At the rev-vdW-DF2//r2SCAN+rVV10 level, the etch reaction AlF3(s) + 2 Hacnac(g) → AlF(acnac)2(g) + 2 HF(g) (acnac = 4-iminopent-2-en-2-olate) of bulk crystalline AlF3 (space group R-3c) (remark: only r2SCAN+rVV10 has a lab check's verdict) shows an overall reaction energy per atom removed of 2.14 eV.

According to HSE06-D3(BJ)//r2SCAN+rVV10, the reaction Sn* + 4 F* + 4 Si(CH3)3(OCH3)(g) → Sn vacancy + Sn(OCH3)4(g) + 4 SiF(CH3)3(g) at a top Sn atom (originally bonded to 5 O and 1 F) on fluorinated rutile SnO2(110), with 9.3 F per nm² (1.29 nm² cell) (remark: r2SCAN+rVV10 missed its lab check on which materials etch; sensitive to the slab's thickness) has an overall reaction energy per atom removed of 4.83 eV.